First-principles data

At the PBEsol level, a substitutional chlorine impurity at the sulfur site (Cl(S)) (site 3 of 3) in S5TeZn6 (space group R3, No. 146) (1 out of 20) shows a substitution energy E_sub of 1.6 eV.

At the r²SCAN+D3(BJ) level, a substitutional bromine impurity at the sulfur site (Br(S)) in SSb2Se2 (space group R3m, No. 160) (1 out of 7) shows a substitution energy E_sub of -0.1 eV.

According to r2SCAN, a substitutional antimony impurity at the tellurium site (Sb(Te)) (site 1 of 4) in ordered GeS0.25Te0.75 (space group Cm, No. 8) (1 out of 12) has a substitution energy E_sub of 0.6 eV.

According to r2SCAN, a substitutional phosphorus impurity at the tellurium site (P(Te)) (site 2 of 3) in Sc5Te8 (space group C2/m, No. 12) (1 out of 16) has a substitution energy E_sub of 1.8 eV.